DFT results

Compound & Symmetry & Method & Energy above hull [meV/atom] & Density [g/cm³] \\
\hline
Mn$_{2}$Na$_{2}$Br$_{7}$ & C2/m, No. 12 & r2SCAN+U+rVV10 & 115 & 3.39 \\